Calculated properties

ordered MnSb0.5As0.5 (space group P-6m2, no. 187) by r2SCAN → Mn 3d electron count per atom (filled states) 5.5, occupied Mn 3d band center relative to the Fermi level -3.49 eV, Sb 5s electron count per atom (filled states) 1.8, occupied Sb 5s band center relative to the Fermi level -9.84 eV, Sb 5p electron count per atom (filled states) 3.8, occupied Sb 5p band center relative to the Fermi level -3.38 eV
URh2Ge2 (space group P4/nmm) by r2SCAN → average atomic basin volume of uranium from Bader analysis 21.0 Å3, average atomic basin volume of rhodium from Bader analysis 18.8 Å3, average atomic basin volume of germanium from Bader analysis 15.2 Å3
In5Pd13 (space group C2/m, no. 12) by r2SCAN → Pd 4d electron count per atom (filled states) 9.4, occupied Pd 4d band center relative to the Fermi level -2.64 eV, In 5s electron count per atom (filled states) 1.1, occupied In 5s band center relative to the Fermi level -6.16 eV, In 5p electron count per atom (filled states) 1.9, occupied In 5p band center relative to the Fermi level -3.68 eV
Ti3AsTe3 (space group P6_3/m, no. 176) by HSE06 → computed bandgap energy 0.00 eV
Pt2CuSn4 (space group R-3m) by r2SCAN (remark: metallic, and in good metals electrons carry most of the heat) → B/G 3.06, speed of sound (longitudinal) 3.78 km s⁻¹, transverse acoustic velocity 1.80 km s⁻¹, average speed of sound 2.03 km s⁻¹, θ_Debye 219 K, κ_min 0.54 W/(m K)
HfNb4In (space group Cmmm) by r2SCAN → unscreened plasma energy of the conduction electrons 3.73 eV, minimum Drude plasma frequency over polarization directions 3.49 eV, lowest bulk plasmon energy 18.93 eV, −ε′/ε″ (633 nm) 0.18, solar absorptivity of the opaque material 38 %, VLT (10 nm film) 21 %
Fe3VSi4 (space group R3, no. 146) by r2SCAN → partial DOS of V 3d states at EF per eV and V atom 1.08, partial DOS of Fe 3d states at EF per eV and Fe atom 0.63, partial DOS of Si 3p states at EF per eV and Si atom 0.091
MoVAlO6 (space group P4_2nm, no. 102) by r²SCAN+U shifted to the HSE06 gap → refractive index perpendicular to the c axis at 589 nm 2.79, nc(589 nm) 2.83
SnGaSc4N2 (space group P-6m2, no. 187) by r2SCAN → Sn 5s electron count per atom (filled states) 1.5, occupied Sn 5s band center relative to the Fermi level -7.49 eV, Sn 5p electron count per atom (filled states) 2.9, occupied Sn 5p band center relative to the Fermi level -2.99 eV, N 2p electron count per atom (filled states) 4.2, occupied N 2p band center relative to the Fermi level -4.16 eV
LaYSc6 (space group P-6m2) by r2SCAN → real part of the dielectric function at 633 nm -0.74, imaginary part of the dielectric function at 633 nm 21
C20H15I2NO (space group P-1, no. 2) by r²SCAN+rVV10 → magnitude of e²qQ/h at the N site 4.36 MHz, highest-frequency N NQR line 3.34 MHz
Ti2VC2 (space group Cmcm) by r2SCAN → Drude plasma energy ħΩ_p 2.68 eV, root mean square (RMS) electron velocity on the Fermi surface 2.46 ×10⁵ m/s, ρλ 18.2 ×10⁻¹⁶ Ω m², minimum plasma frequency 2.56 eV, maximum Drude plasma frequency 2.88 eV, resistivity scaling figure of merit ρλ for the best axis 15.5 ×10⁻¹⁶ Ω m²